Calculated properties

gaseous c-C3F6O, name: hexafluoropropylene oxide; G0W0@ωB97X-D3(BJ)//ωB97X-D3(BJ) (remark: not checked against measurements); binding energy of occupied level 16 (counted from the highest, with levels of like energy grouped): 26.1 eV; binding energy of occupied level 17 (counted from the highest, with levels of like energy grouped): 35.7 eV; binding energy of occupied level 18 (counted from the highest, with levels of like energy grouped): 39.5 eV; binding energy of occupied level 20 (counted from the highest, with levels of like energy grouped): 41.3 eV